Simulation summary

crystal; system; method; remark; result
amorphous ternary oxide containing gallium and zinc in a mole ratio of 1 to 1; 36 Zn atoms, defect-free, melt-quenched sample 7; LAK on r2SCAN geometries; "such values missed their lab check; a learned potential made the glass"; "mean size of the quadrupole coupling C_Q of ⁶⁷Zn (over all) 22.5 MHz; mean size of the quadrupole coupling C_Q of ⁶⁷Zn (over the 30 bonded to 4 O) 23.4 MHz; mean size of the quadrupole coupling C_Q of ⁶⁷Zn (over the 6 bonded to 5 O) 17.9 MHz"
wurtzite ZnO; Mo(Zn), RTA at 300 K, q = +2, S = 2/2, n_def = 1×10²⁰ cm⁻³, without phonon–carrier scattering; r2SCAN + T-matrix and Boltzmann transport; "this method missed its lab check on dopants that give free carriers; the defect's scattering is probably a little low; leaves out scattering by the defect's spin or reorientation; rough, as an atom is too loosely held to be harmonic; its structure depends on the supercell's size"; "phonon frequency (below which 50% of the heat is carried) 2.4 THz; phonon mean free path (below which 50% of the heat is carried) 48 nm"